| Formula | Theory | Remark | Result |
|---|---|---|---|
| MgTe2O5(001) (Pbcn)/InAs(110) (F-43m) | r²SCAN+rVV10 | - | ideal work of separation (W_sep) 0.31 J/m²; shortest interatomic distance across the interface 2.28 Å; interface dipole -0.68 eV |
| R-3c Ga2O3(0001) on Fm-3m Pd(111) | r²SCAN+rVV10 | this method missed its lab check | static dielectric constant ε_⊥ of the film perpendicular to its plane 17.8 |